- TiCu4Al (Cmmm): PBEsol mean density of states in a window of roughly ±0.2 eV centred on E_F 0.302 states/eV per atom, G_VRH 59.70 GPa, Hill-averaged Young's modulus 158.8 GPa, Drude plasma energy ħω_p averaged over directions 3.613 eV, ⟨ρλ⟩ (orientational average) 18.08 10⁻¹⁶ Ω m², Poisson's ratio (Voigt–Reuss–Hill average) 0.330
- MgAgAl (Cmcm), on the lattice of MgCuAl: GAM (remark: doubtful: it relaxed to a cell whose proportions differ from the given one's by over 8%) mean density of states in a window of roughly ±0.2 eV centred on E_F 0.331 states/eV per atom
- ZrAgInAl (Pmmm): LDA mean density of states in a window of roughly ±0.2 eV centred on E_F 0.352 states/eV per atom, mean Fermi velocity ⟨v_F⟩ 5.976 10⁵ m/s
- SrPt2ZnIn (I-4m2): LDA mean density of states in a window of roughly ±0.2 eV centred on E_F 0.398 states/eV per atom
- ordered Hf0.5Ti0.5Ge2 (Amm2), +2.4% (001) biaxial strain, out-of-plane dimension fixed: HISS+SOC mean density of states in a window of roughly ±0.2 eV centred on E_F 0.221 states/eV per atom, strain energy 18.92 meV atom⁻¹, average in-plane stress (tensile positive) 7.113 GPa
- trimanganese silicide (Pm-3n): TM mean density of states in a window of roughly ±0.2 eV centred on E_F 1.320 states/eV per atom, spin polarization near the Fermi level 42.92 %, highest spin magnetic moment among all atomic sites 0.735 Bohr magnetons; vs observed: Mn3Si (D0_3, Fm-3m): ordered moment = 0.19 μB (for Mn, 4.2 K, B/D sites)
- V2NbSb (Ama2), on the lattice of Ti2NbSb: HSE06 mean density of states in a window of roughly ±0.2 eV centred on E_F 0.282 states/eV per atom
- Mo2Cr3Fe (R-3m), +3% uniaxial strain along [11-20], other dimensions held: PBEsol mean density of states in a window of roughly ±0.2 eV centred on E_F 1.552 states/eV per atom, strain energy 14.41 meV atom⁻¹, stress along the uniaxial loading direction (positive for tension) 11.74 GPa
- Mo4Pt3Rh (Cmm2): PBEsol mean density of states in a window of roughly ±0.2 eV centred on E_F 0.584 states/eV per atom, G_VRH 168.5 GPa, Hill-averaged Young's modulus 426.8 GPa, Poisson's ratio (Voigt–Reuss–Hill average) 0.267, polycrystalline longitudinal sound velocity 5.914 km/s, transverse elastic wave velocity in the polycrystal 3.337 km/s
- TaZrCrMo3 (R3m): AM05 mean density of states in a window of roughly ±0.2 eV centred on E_F 0.682 states/eV per atom
- Ti2InN (P6_3/mmc): HSEsol mean density of states in a window of roughly ±0.2 eV centred on E_F 0.396 states/eV per atom
- Hf2Ag (I4/mmm), fixed Ti2Ag cell: LDA mean density of states in a window of roughly ±0.2 eV centred on E_F 0.648 states/eV per atom, mean Fermi velocity ⟨v_F⟩ 4.376 10⁵ m/s